## monoclinic HfO2 (P21/c), W on Hf's site next to a vacancy of Hf, charge -1, spin 1/2, about C1 symmetry, nucleus: O with 4 Hf at 2.12 to 2.25 Å, 2.74 Å from the atom with the most spin
r²SCAN on HSE06 geometries results
remark: this charge is never the stable one
quadrupolar coupling constant χ of oxygen-17: -0.60 MHz
integrated spin magnetization in the atom's Voronoi volume: 0.019 electrons

## SiO2/GaN (polar faces), Si atom (bonded to 2 O at 1.57 to 1.67 Å, 1 N at 1.80 Å and 1 Si at 2.37 Å; 1.5 Å from the defect's centre; 1.0 Å into the amorphous SiO2 from the interface at the N face (000-1) of GaN) at an O vacancy (charge 0; 1.3 Å into the amorphous SiO2 from the interface at the N face (000-1) of GaN) in a stack
PBEsol ΔSCF on HSE06 geometries results
remark: atoms' shifts narrowly missed their lab check; one small model of the interface; the frozen core made Si's shifts 12% too large in test molecules
Si 2p core-level shift with respect to the mean binding energy in the interior of a-SiO2 without the defect: -1.52 eV
initial-state term of the Si 2p XPS chemical shift, measured from the mean peak position within the amorphous SiO2 layer of the model without the defect: -0.55 eV
Si 2p final-state shift, referenced to the mean peak position in the interior of the pristine amorphous SiO2: -0.97 eV

## amorphous indium-gallium oxide (1:2 In:Ga), O atom (bonded to 1 In and 2 Ga; 3.09 Å from the defect) at interstitial H (charge -1; as a hydroxyl; nearest metals Ga at 2.4 Å, Ga at 2.5 Å, Ga at 2.8 Å, In at 2.9 Å and In at 3.2 Å)
HSE06 on r²SCAN geometries results
remark: such values missed their lab check; a learned potential made the glass; metals trap two of the electrons, and in HSE06 such forms are almost never as stable as charge +1; includes a lasting rearrangement of the glass
electric quadrupole coupling constant C_Q of the O-17 nucleus: 5.49 MHz

## a single Mn adatom at a close-packed step of Ta(110)
RPBE results
remark: functionals disagree on its spin
E(step foot) − E(terrace): -0.531 eV